According to DFT-r2SCAN, Hf₄AlPb (I422, tetragonal) (remark: doubtful) has a formation energy referenced to the I4/mcm phases of Hf₂Pb and Hf₂Al of -25.03 meV atom⁻¹.